Crystal & Space group & Case & Functional & Remark & Result \\
\hline
YGaN2 & P-4m2, No. 115 & -2% (001) biaxial strain & PET-OMAD-S (machine-learned potential) & - & E_strain 5.908 meV atom⁻¹; mean in-plane normal stress in the tension-positive convention -2.973 GPa \\
CuAu-ordered GaAlAs2 & P-4m2 & +0.8% uniaxial strain along [001] & CHGNet 0.3.0 (machine-learned potential) & - & E_strain 0.104 meV atom⁻¹; uniaxial stress (tension positive) 0.083 GPa \\
half-Heusler LiAlSi & - & +2% (110) biaxial strain & MACE-MPA-0 (machine-learned potential) & - & E_strain 5.409 meV atom⁻¹; mean in-plane normal stress in the tension-positive convention 2.430 GPa \\
zirconium monotelluride & P-6m2, No. 187 & +2.4% strain along the [0001] axis, no transverse cell relaxation & PBEsol & - & E_strain 8.154 meV atom⁻¹; uniaxial stress (tension positive) 4.630 GPa \\
indium phosphide & - & -1.5% strain along the [111] axis, no transverse cell relaxation & PBEsol & - & E_strain 2.460 meV atom⁻¹; uniaxial stress (tension positive) -1.940 GPa \\
CaGaSiH & P3m1, No. 156 & -3% (0001) biaxial strain & MACE-MPA-0 (machine-learned potential) & - & E_strain 15.56 meV atom⁻¹; mean in-plane normal stress in the tension-positive convention -5.061 GPa \\
CsCl-type ScAg & - & +2% axial strain in the [001] direction & PET-OMAD-S (machine-learned potential) & - & E_strain 1.042 meV atom⁻¹; uniaxial stress (tension positive) 0.857 GPa \\
α-tin & Fd-3m, No. 227 & +1.5% (001) biaxial strain & GFN1-xTB (tight binding) & - & E_strain 2.766 meV atom⁻¹; mean in-plane normal stress in the tension-positive convention 0.860 GPa \\
hcp silver & - & +3% strain along the [1-100] axis, no transverse cell relaxation & PBEsol & doubtful & E_strain 7.318 meV atom⁻¹ \\
titanium nitride & - & -3.6% strain along the [110] axis, no transverse cell relaxation & MEAM (force field) & - & E_strain 24.98 meV atom⁻¹; uniaxial stress (tension positive) -24.43 GPa \\
copper & - & +3% strain along the [111] axis, no transverse cell relaxation & EAM (force field) & - & E_strain 7.445 meV atom⁻¹; uniaxial stress (tension positive) 6.501 GPa \\
NaInSe2 & R-3m, No. 166 & -3.6% (0001) biaxial strain & SevenNet-l3i5 (machine-learned potential) & - & E_strain 19.30 meV atom⁻¹; mean in-plane normal stress in the tension-positive convention -3.639 GPa \\
zinc germanium nitride & R-3m, No. 166 & -1.2% (0001) biaxial strain & PBEsol+D3 & - & E_strain 5.246 meV atom⁻¹; mean in-plane normal stress in the tension-positive convention -7.075 GPa \\
cubic strontium fluoride & Fm-3m, No. 225 & +1.5% (110) biaxial strain & vdW-DF-cx & - & E_strain 2.928 meV atom⁻¹; mean in-plane normal stress in the tension-positive convention 1.940 GPa \\
CsCl-type LiAg & Pm-3m & +2% biaxial strain in the (110) plane & PET-OMat-S (machine-learned potential) & - & E_strain 2.781 meV atom⁻¹; mean in-plane normal stress in the tension-positive convention 1.334 GPa \\
rock-salt SrTe & Fm-3m & -1.2% biaxial strain in the (110) plane & SevenNet-0 (machine-learned potential) & - & E_strain 1.738 meV atom⁻¹; mean in-plane normal stress in the tension-positive convention -0.620 GPa \\